Simulation summary

- platinum iridium nickel silicide Pt2IrNiSi4 (Pm, #6): DFT (r2SCAN) (remark: doubtful: it includes the strain energy of another functional's geometry) heat of formation -0.7 eV per atom
- B3NP2 (P3m1), +1.5% uniaxial strain along [11-20]: GFN1-xTB (tight binding) total energy per atom referenced to zero strain 2.327 meV atom⁻¹, uniaxial stress (tension positive) 4.921 GPa
- IrPtGeSi (Pm, #6): DFT (PBE) average Ir-site bond length (10 nearest neighbors) 2.708 Å
- CaSO4 (F-43m, #216), +2% strain along the [111] axis, no transverse cell relaxation: RPBE total energy per atom referenced to zero strain 1.782 meV atom⁻¹, uniaxial stress (tension positive) 1.064 GPa
- AlBSb2, sheet: DFT (PBEsol) conduction band minimum below the vacuum level 4.2 eV
- Zn2GeSiN4 (Pc, #7), biaxial ε∥ = +1.5%, (001) plane: HSE06@PBE calculated lowest direct bandgap 4.026 eV
- potassium chromium manganese oxide K2Cr2MnO7 (P2_1, #4): PBE+U net magnetic moment μ 0.0 μB per atom
- Sc-Ag compound ScAg (P4/nmm, #129): DFT (PBEsol) average DOS within approximately ±0.2 eV of the Fermi level 1.359 states/eV per atom, average Fermi velocity 1.505 10⁵ m/s